Computed values

Au4AlGa (Pmc21) / PBEsol / DOS near E_F (about ±0.4 eV): 0.234 states/eV per atom
ordered Ta0.5Nb0.5W (#47), +3% biaxial strain in the (001) plane, other dimensions held / LDA / DOS near E_F (about ±0.2 eV): 0.786 states/eV per atom / mean Fermi speed: 6.072 10⁵ m/s
sodium bismuth sulfide (#160) / PBEsol / static dielectric constant: 35.1
KBiSSe (Cm) / r2SCAN / average volume per atom: 29.0 Å³/atom
AgMnS2 (#194), on the lattice of AgNiS2 / r2SCAN (remark: doubtful) / DOS near E_F (about ±0.2 eV): 0.525 states/eV per atom
MgNbVO6 (#8) / AM05 (remark: doubtful: it includes the strain energy of another functional's geometry) / formation enthalpy: -2.51 eV per atom
B5PAs2Sb2 (#44) / r2SCAN / average volume per atom: 15.0 Å³/atom
C5FeO5 (#15), -2% biaxial strain in the (001) plane / r²SCAN+rVV10 (remark: doubtful) / directional harmonic mean hole mass ⟨1/m_h*⟩⁻¹: 5.745 m_0